Task: estimate the SOGGA result for GaAlNb₆C₂ (Amm2, orthorhombic).
Answer: density of states within about 0.4 eV of the Fermi level 0.456 states/eV per atom

Task: estimate the r²SCAN+D3(BJ)-ATM result for Ag incorporated on the vanadium sublattice in L12 Pd₃V (1 out of 8).
Answer: density of states within about 0.4 eV of the Fermi level 0.896 states/eV per atom, spin polarisation near the Fermi level 46.06 % and largest spin moment on one atom 1.774 μB

Task: estimate the rVV10 result for Nb incorporated on the Ta sublattice (site 2 of 2) in MoWTa₂Se₈ (P3m1, trigonal) (1 out of 6).
Answer: density of states within about 0.4 eV of the Fermi level 0.387 states/eV per atom

Q: What does rMS-RPBEl give for Ni incorporated on the Mn sublattice in Al₈Mn₄Ca (I4/mmm, tetragonal) (doped with 25% nickel)?
A: The density of states within about 0.4 eV of the Fermi level is 0.503 states/eV per atom, the spin polarisation near the Fermi level is -35.97 %, the net spin moment of the cell is 8.318 μB and the largest spin moment on one atom is 2.940 μB.

Task: estimate the GGA-PBEsol result for Pb incorporated on the Al sublattice in Al₂NbTi₅C₄ (P-3m1, trigonal) (doped with 25% lead).
Answer: density of states within about 0.4 eV of the Fermi level 0.336 states/eV per atom

Q: What does r²SCAN give for CrPd5P (P4/mmm)?
A: The density of states within about 0.4 eV of the Fermi level is 0.625 states/eV per atom, the spin polarisation near the Fermi level is 65.41 % and the largest spin moment on one atom is 3.620 μB.

Q: What does DFT-LDA give for Al₄Cu₄NiCoPt₂Ta₄ (I-42m, tetragonal)?
A: The density of states within about 0.4 eV of the Fermi level is 0.435 states/eV per atom.

Task: estimate the r²SCAN result for Fe incorporated on the vanadium sublattice in RhV (P4/mmm, tetragonal) (1 out of 16).
Answer: density of states within about 0.4 eV of the Fermi level 0.967 states/eV per atom, spin polarisation near the Fermi level 3.22 %, net spin moment of the cell 0.513 μB and largest spin moment on one atom 2.556 μB

Q: What does r²SCAN give for I substituting for S (2-fold site) in InAlS2 (C2/m) (1 in 16)?
A: The density of states within about 0.4 eV of the Fermi level is 0.053 states/eV per atom.

Task: estimate the r²SCAN result for Zn incorporated on the Ga sublattice (site 2 of 2) in Ga₃Fe₄V (I4/mmm, tetragonal) (1 out of 15) (remark: doubtful).
Answer: density of states within about 0.4 eV of the Fermi level 0.799 states/eV per atom, spin polarisation near the Fermi level -44.75 %, net spin moment of the cell 33.17 μB and largest spin moment on one atom 2.123 μB

Q: What does r²SCAN give for Nb incorporated on the Zr sublattice (14-fold site) in Zr₆MgN (P-1, triclinic) (1 out of 18)?
A: The density of states within about 0.4 eV of the Fermi level is 0.869 states/eV per atom.

Q: What does r²SCAN+SOC give for a neutral interstitial H atom in TlMg₂ (P31m, trigonal) (54 atoms per supercell)?
A: The density of states within about 0.4 eV of the Fermi level is 0.322 states/eV per atom.

Task: estimate the vdW-DF3-opt1 result for Mg₂Sr₂SiGe (P4mm, tetragonal).
Answer: density of states within about 0.4 eV of the Fermi level 0.158 states/eV per atom

Task: estimate the GGA-PBEsol result for a neutral Zn self-interstitial in Zn₅PtLa₆ (C2/m, monoclinic) (36 atoms per supercell).
Answer: density of states within about 0.4 eV of the Fermi level 0.843 states/eV per atom

Task: estimate the r²SCAN result for Ag substituting for Rh (site 1 of 2) in SrRh2 (P63/mmc) (4.17% Ag).
Answer: density of states within about 0.4 eV of the Fermi level 0.903 states/eV per atom

Task: estimate the SCAN+rVV10 result for CuCo₇ (R-3m, rhombohedral).
Answer: density of states within about 0.4 eV of the Fermi level 0.664 states/eV per atom, spin polarisation near the Fermi level -60.19 % and largest spin moment on one atom 1.856 μB